DFT results

According to DFT-PBE, W4GaS8 (F-43m) has a mean atomic volume of 18 Å3/atom.
According to DFT-PBE, LuYIn2 (Fm-3m) has a mean atomic volume of 26 Å3/atom.